Calculated properties

Within HSE06 hybrid DFT, L10 ZnPt (P4/mmm) is found to have a formation energy of -0.7 eV/atom.
Within DFT (PBEsol), BeGeSb2 (I-42d) is found to have a formation energy of 0.1 eV/atom.
Ti3MoC2As2 (P3m1) was studied in DFT (PBEsol), where its volume equals 13 A^3/atom.
Within r2SCAN meta-GGA, Ba2WO5 (Pnma) (+3% uniaxial deformation along [001]) is found to have a distance from O to its farthest first-shell neighbor of 2.074 Å and an average Poisson strain of -0.792 %.
SrNiMnZn (R3m) was studied in r2SCAN meta-GGA, where its formation energy equals -0.1 eV/atom.
Within HSE06 hybrid DFT, Nb2W (I4/mmm) (remark: without LO-TO splitting) is found to have a maximum zone-center phonon frequency (no LO-TO splitting) of 237 1/cm.
CsNaTe (P-6m2) was studied in r2SCAN meta-GGA, where its orientation-averaged phonon thermal conductivity at 300 K equals 0.800 W m-1 K-1, its 300 K lattice thermal conductivity (LTC) transverse to the c axis equals 0.849 W m-1 K-1, its κL along the c axis at 300 K equals 0.703 W m-1 K-1 and its directionally averaged lattice thermal conductivity at 300 K without isotope scattering equals 0.803 W m-1 K-1.
Li2TaBiO6 (R3) was studied in rev-vdW-DF2, where its volume equals 11 A^3/atom.
Within DFT-LDA, Zn4CuGaAs (P4/mmm) (remark: doubtful: it includes the strain energy of another functional's geometry) is found to have a formation energy of 0.1 eV/atom.
Within optPBE-vdW, In2GaTe2Se (P-3m1) (+3% isotropic strain within the (11-20) plane) (remark: doubtful) is found to have a D(E) averaged from about 0.2 eV below to about 0.2 eV above EF of 0.479 states/eV per atom.
Within HSE06 hybrid DFT, InSn (P4/mmm) (+1% uniaxial deformation along [100]) (remark: doubtful: the k-mesh, or the interpolation on it, may be too coarse; without LO-TO splitting) is found to have a maximum zone-center phonon frequency (no LO-TO splitting) of 78 1/cm.
Within mBJ, Rb2MgSiS4 (I-42m) is found to have a theoretical Eg of 5.0 eV.
HfTa2C2 (Immm) was studied in HSE06 hybrid DFT, where its θD^el equals 463.7 K.
Within DFT (PBEsol), Zn3CdAs4O14 (P1) is found to have a formation energy of -1.3 eV/atom.
HfZnIn (P63/mmc) was studied in MACE-MPA-0 (machine-learned potential), where its volume equals 19 A^3/atom.
HfNbW2C4 (Pmm2) was studied in r2SCAN meta-GGA, where its volume equals 11 A^3/atom.